Computed values

DFT-LDA predicts that MnCdV2O7 (C2) (remark: not the ground state) has an energy of formation of -2.2 eV/atom.
DFT (PBE) gives a (111)-oriented cubic Al3Zn surface (Pm-3m, no. 221) (9.3 Å thick) a work function of 3.9 eV.
DFT (PBEsol) gives a (10-10) slab of hexagonal AgCl (silver chloride) (P63mc, no. 186) (7.3 Å thick) an ionization energy of 6.2 eV. As measured, AgCl (Fm-3m) has an ionisation energy of 7.55 eV (UPS).
optB88-vdW predicts that TaGeSi (P3212) (remark: doubtful: it includes the strain energy of another functional's geometry) has an energy of formation of -0.2 eV/atom.